At the MACE-MPA-0 (machine-learned potential) level, neutral W on the Se site (site 1 of 4) in TaW3Se8 (Imm2) (24-atom cell, from the pure elements) (remark: doubtful: it includes the strain energy of another functional's geometry) shows a defect formation energy of 5.10 eV.
At the PBEsol level, neutral Ga on the Cu site in Ni3Cu2Ga (Cmmm) (36-atom cell, from the pure elements) shows a defect formation energy of -1.13 eV.
At the vdW-DF2 level, a neutral Ge-on-Si antisite in SnGe6Si (Amm2) (32-atom cell, from the pure elements) (remark: doubtful: it includes the strain energy of another functional's geometry) shows a defect formation energy of 0.07 eV.
At the PBEsol level, a neutral La vacancy (site 2 of 2) in La2YSc (Cm) (36-atom cell, from the pure elements) shows a defect formation energy of 1.58 eV.
At the HSE06 level, neutral Si on the C site (next to 1 C) in silicon carbide (SiC) (Amm2) (48-atom cell, C-rich) shows a defect formation energy of 0.74 eV.
At the PBEsol level, a neutral Ta vacancy defect (site 3 of 3) in Ta3MoAs3P (Cm) (24-atom cell, from the pure elements) shows a defect formation energy of 2.47 eV.
According to PBEsol, a neutral Mo vacancy defect in Mo2Al (P-3m1) (27-atom cell, Al-rich) has a defect formation energy of 2.03 eV.
According to r2SCAN, a neutral Pt-on-Pd antisite in VCoPtPd (I-4m2) (32-atom cell, from the pure elements) (remark: doubtful) has a defect formation energy of -0.46 eV.
According to LAK, a neutral O interstitial in rutile HfO2 (P42/mnm) (24-atom cell, Hf-rich) (remark: doubtful: it includes the strain energy of another functional's geometry) has a defect formation energy of 7.56 eV.
At the MACE-MPA-0 (machine-learned potential) level, a neutral In vacancy defect (site 2 of 2) in In2GaAlAs4 (P3m1) (32-atom cell, from the pure elements) shows a defect formation energy of 2.06 eV.
At the HSE06 level, neutral Sb on the As site (site 3 of 3) in Al6As5Sb (R3) (48-atom cell, from the pure elements) (remark: doubtful: it includes the strain energy of another functional's geometry) shows a defect formation energy of 0.94 eV.
At the PET-MAD-S 1.6 (machine-learned potential) level, a neutral Zn vacancy defect in La2Zn2Al3 (P21/m) (28-atom cell, from the pure elements) shows a defect formation energy of 1.24 eV.
According to SCAN+rVV10, a neutral Cd vacancy defect (site 3 of 4) in Cd4ZnSeTe4 (Cm) (30-atom cell, from the pure elements) (remark: doubtful: it includes the strain energy of another functional's geometry) has a defect formation energy of 2.78 eV.
According to HSE06+D3(BJ), neutral Te on the Se site (site 7 of 7) in Ga7AlTeSe7 (P3m1) (48-atom cell, from the pure elements) (remark: doubtful: it includes the strain energy of another functional's geometry) has a defect formation energy of 0.55 eV.
According to PBEsol, a neutral Pd vacancy defect (site 1 of 2) in RuIrPd (P3m1) (54-atom cell, from the pure elements) has a defect formation energy of 1.42 eV.
According to r2SCAN, a neutral Se interstitial in In3Se2 (Fdd2) (30-atom cell, In-rich) has a defect formation energy of 0.68 eV.
According to AM05, a neutral N vacancy defect (site 3 of 4) in Sc7AlN8 (Pmmm) (32-atom cell, from the pure elements) (remark: doubtful: it includes the strain energy of another functional's geometry) has a defect formation energy of 3.98 eV.
At the HSE06 level, a neutral N vacancy in SrLaRh2N2 (P-4m2) (24-atom cell, from the pure elements) (remark: doubtful: it includes the strain energy of another functional's geometry) shows a defect formation energy of 2.82 eV.
According to HSE06, a neutral Tl vacancy defect in PdAgTl2Cl6 (Fm-3m) (40-atom cell, from the pure elements) (remark: doubtful: it includes the strain energy of another functional's geometry) has a defect formation energy of 1.83 eV.
At the PBEsol level, a neutral P vacancy in Cs3Ag3P2 (R-3m) (32-atom cell, from the pure elements) shows a defect formation energy of 2.43 eV.
According to HSE06, a neutral Cd-on-Hg antisite (next to 3 S and 1 Se) in CdHgSSe (Cm) (32-atom cell, from the pure elements) has a defect formation energy of -1.03 eV.
At the r²SCAN+D3(BJ)-ATM level, neutral P on the As site (site 3 of 3) in In4PAs3 (Pm) (32-atom cell, from the pure elements) shows a defect formation energy of 0.02 eV.
At the r²SCAN+SOC level, a neutral Ca vacancy defect (site 1 of 2) in Ca3Pd2As4 (C2/m) (36-atom cell, from the pure elements) (remark: doubtful: it includes the strain energy of another functional's geometry) shows a defect formation energy of 3.58 eV.
According to r2SCAN, a neutral O vacancy defect (next to 1 Ge) in Cd4SnGeO8 (C2/m) (28-atom cell, from the pure elements) has a defect formation energy of 3.17 eV.
According to PBEsol, a neutral O interstitial in In2AsSb (Pmc21) (32-atom cell, from the pure elements) has a defect formation energy of -1.12 eV.
According to rVV10, a neutral Sb vacancy defect (site 1 of 6) in BiInSb6Te12 (P1) (40-atom cell, from the pure elements) has a defect formation energy of 1.80 eV.
According to LAK, a neutral I interstitial in AcHgO6I (P312) (27-atom cell, from the pure elements) (remark: doubtful: it includes the strain energy of another functional's geometry) has a defect formation energy of 3.31 eV.
According to HSE06, a neutral Rh vacancy defect in HfRhPdSn (F-43m) (32-atom cell, from the pure elements) (remark: doubtful: it includes the strain energy of another functional's geometry) has a defect formation energy of 1.83 eV.
At the vdW-DF2 level, neutral Se on the S site in Sn2SSe3 (Pmn21) (24-atom cell, from the pure elements) shows a defect formation energy of 0.22 eV.
According to HSE06, a neutral I interstitial in Tl3In2I5 (C2/m) (30-atom cell, from the pure elements) (remark: doubtful: it includes the strain energy of another functional's geometry) has a defect formation energy of 0.94 eV.
According to PET-OMat-S (machine-learned potential), a neutral As vacancy defect (site 3 of 3) in La2AgCu3As4 (P-4m2) (30-atom cell, from the pure elements) has a defect formation energy of 1.87 eV.
According to MACE-MPA-0 (machine-learned potential), a neutral Al vacancy defect in LaPd5Al2 (I4/mmm) (32-atom cell, from the pure elements) has a defect formation energy of 2.14 eV.